Simulation summary

Task: estimate the ωB97M-V//ωB97X-D3(BJ) result for the gas-phase dissociation InMe(NCO)⁻ → InMe + NCO⁻ (remark: not checked against measurements).
Answer: dissociation energy at 0 K 1.33 eV